Calculated properties

Calculations on CaAg2SiS4 [Pmn2_1] (biaxial ε∥ = -1.5%, (001) plane) with r2SCAN meta-GGA yield a median optical excitation energy of 6.338 eV, an energy difference ΔE with respect to the unstrained lattice of 2.272 meV per atom and an average in-plane stress (σxx + σyy)/2 (tensile > 0) of -1.003 GPa.